First-principles data

## Ti-site co-substituted SrTiO₃ perovskite (1 In + 1 Ta, 8-f.u. cell), lowest arrangement found, stress-free, space group P1, pseudocubic axes a ≤ b ≤ c
r²SCAN+rVV10 results
remark: not checked against measurements; functionals give different space groups; omits the quantum motion that keeps real SrTiO3 non-polar; includes local shifts around the defects
average polar displacement of Ti along a: 0.022 Å
average Ti polar off-centering along b: 0.028 Å
average polar displacement of Ti along c: 0.102 Å